Computed values

Q: What does r²SCAN give for the v(Ti)^0 defect in TiTaSi4 (Amm2, no. 38) (30-atom cell, from the pure elements) (remark: doubtful: it includes the strain energy of another functional's geometry)?
A: The defect formation enthalpy ΔHf is 1.89 eV.